Calculated properties

| Compound | Space group | Method | Remark | Formation energy per atom [eV atom⁻¹] | lab value |
|---|---|---|---|---|---|
| Ge₄Se₅O₃ | P1 | vdW-DF-cx | doubtful: it includes the strain energy of another functional's geometry | -0.6 | - |
| Mg₄SbAsN | Cmcm | DFT-r2SCAN | - | -0.6 | - |
| SrScAs | P4/nmm | PET-OMAD-S (machine-learned potential) | doubtful: it relaxed to a cell whose proportions differ from the given one's by over 8% | -0.9 | - |
| Sr₃Al₂Si₂ | Immm | PET-OMat-S (machine-learned potential) | - | -0.4 | - |
| SrTaIr | P4/nmm | vdW-DF2 | doubtful: it includes the strain energy of another functional's geometry | -0.6 | - |
| Hf₄MoPd | P4/mmm | DFT-PBEsol | - | -0.2 | - |
| Y₃Sc₃RhPb₂ | P6̄2m | DFT-PBEsol | - | -0.6 | - |
| Ta₃Co₄Ge₂Si₂ | Immm | DFT-HSE06 | doubtful: it includes the strain energy of another functional's geometry | -0.3 | - |
| ordered MgIn₀.₈Al₀.₂ | P4/mmm | DFT (LDA) | doubtful: it includes the strain energy of another functional's geometry | -0.1 | - |
| GaAl4As2Sb3 | I-4m2 | DFT-PBEsol | - | -0.2 | - |
| Ba₅Sr₄Mg | P4/mmm | SevenNet-l3i5 (machine-learned potential) | - | 0.0 | - |
| AuAl | P63/mcm | DFT-PBEsol | - | -0.3 | AuAl (phase not stated): formation enthalpy = -77.4 kJ/mol (assumed ordered) |
| LaPt3Au | Imm2 | DFT-r2SCAN | - | -0.6 | - |
| Fe₄Co₃ | R3̄m | PET-OMat-S (machine-learned potential) | - | 0.0 | - |
| PtTeSe₄ | C2/m | SevenNet-l3i5 (machine-learned potential) | doubtful: it includes the strain energy of another functional's geometry | -0.2 | - |
| Sn2La3BiPb2O12 | R3 | WC | doubtful: it includes the strain energy of another functional's geometry | -2.2 | - |
| Y₃NiGa₃Sn₂ | P6̄2m | SOGGA | doubtful: it includes the strain energy of another functional's geometry | -0.7 | - |
| Mg₂CdHg₂Te₅ | C222 | vdW-DF-cx | doubtful: it includes the strain energy of another functional's geometry | -0.4 | - |
| CuBiO2 | C2/m | vdW-DF2 | doubtful: it includes the strain energy of another functional's geometry | -1.1 | - |
| ZrPd₅In₄ | P4/mmm | PET-MAD-S 1.6 (machine-learned potential) | - | -0.6 | - |
| IrPt₃Ni₃ | R3̄ | DFT-PBEsol | - | 0.0 | - |
| MoCu₂Ru₂Ni₃ | Pmm2 | DFT-PBEsol | - | 0.2 | - |
| Ti₅AuIn₄ | P4/mmm | DFT-PBEsol | - | -0.3 | - |
| BaPdSb2 | Cmcm | DFT-HSE06 | doubtful: it includes the strain energy of another functional's geometry | -0.9 | - |
| Na₂AuSn₃ | P6₃/mmc | PET-OMat-S (machine-learned potential) | - | -0.3 | - |
| ScPd₄As₂ | P4₂/mnm | PET-OMAD-S (machine-learned potential) | - | -0.6 | - |
| ZrAuZn₂ | Fm3̄m | DFT-PBEsol | - | -0.3 | - |
| ZrTi₅N | Cm | PET-OMat-S (machine-learned potential) | - | -0.5 | - |
| CoPtNiSi3 | R3m | r2SCAN+rVV10 | - | -0.3 | - |
| V₃Te₂ | I4/mmm | rVV10 | - | -0.1 | - |
| In4Ga2Te3Se3 | Cm | rVV10 | - | -0.4 | - |
| Cu₂CdO₄ | Fd3̄m | DFT-r2SCAN | doubtful | -0.7 | - |